Task: estimate the mBJ result for monoclinic HgAu$_2$SiS$_3$Se (space group Cm, #8).
Answer: calculated E$_g$ (direct) 1.102 eV

Task: estimate the PBEsol result for rhombohedral IrY$_3$O (space group R$\bar{3}$c, #167).
Answer: ΔE$_f$ -1.59 eV atom⁻¹